First-principles data

formula	space group	case	theory	remark	result	experiment
SC16 GaAs (001) surface	-	7.1 Å thick film	r²SCAN	-	ionization potential (IP) 5.49 eV	GaAs (F-43m): ionisation energy = 5.58 eV ((001) face, c(4x4) reconstruction, work function plus Fermi level position 0.73 eV)
orthorhombic intermetallic Ti3TaAl8	#44	neutral V_Ti (site 3 of 3), 24-atom host supercell, chemical potentials taken from the elemental phases	rev-vdW-DF2	doubtful: it includes the strain energy of another functional's geometry	formation energy 1.87 eV	-
tetragonal GeSe2 (110) surface	#122	12.9 Å thick film	LDA	-	electron affinity (EA) 4.72 eV	-
rhombohedral NiSO	#160	two-dimensional crystal, 1L	PBE+D2	-	calculated energy band gap 0.34 eV	-
1T-TiSe2	-	two-dimensional crystal, 4 ML	PBE+D3(BJ)	-	cleavage energy Ecl 0.61 J/m2	-
hexagonal ordered Sr0.125Ca0.875	#187	-	LDA	-	mixing energy relative to Sr and Ca in the P63/mmc structure 4.312 meV per atom	-
cubic Al	#225	-	GGA-PBE	-	near-Fermi-level density of states (DOS, window half-width ≈ 0.4 eV) 0.409 states/eV per atom	-
rhombohedral intermetallic Y2Ru3Co	#166	neutral V_Ru, cell size N_atoms = 24	GGA-PBEsol	-	mean outward relaxation of the nearest neighbours around the defect 0.000 Å; maximum host-atom displacement 0.075 Å	-
monoclinic indium gallium arsenide (In5GaAs6)	#8	-	GGA-PBE	-	mean bond length at the As site for 4-fold coordination 2.649 Å	-
monoclinic Ti4CN3	#12	-	SevenNet-0 (machine-learned potential)	-	bulk modulus B0 280 GPa	-
orthorhombic Ga4AlP3As2	#44	Ge_Ga (next to 1 As and 3 P), 25% Ge-doped	GGA-PBE	-	a-axis lattice constant 3.987 Å; b-axis lattice constant 19.92 Å; lattice constant c 5.638 Å; average bond length at the dopant site (4 nearest neighbors) 2.473 Å; volume change per atom 1.913 %	-
Pd4Se	P-421c	-	GGA-PBEsol	-	near-Fermi-level density of states (DOS, window half-width ≈ 0.2 eV) 0.457 states/eV per atom	-
tetragonal Na4OBr2	#139	P_O, 1 of 5 replaced	SevenNet-0 (machine-learned potential)	-	substitution energy E_sub 5.01 eV	-
trigonal manganese zinc telluride (MnZnTe2)	#164	(10-10) surface, 14.2 Å thick film	GGA-PBE	-	electron work function 4.83 eV	-
monoclinic intermetallic Ni2PtFe3	#12	-	GGA-PBE	-	E_f -0.06 eV per atom	-
ruthenium boride (RuB2)	-	(100) thin film, thickness ≈ 7 Å, Ir substituted for the outermost Ru	LDA	-	calculated energy band gap 0.00 eV	-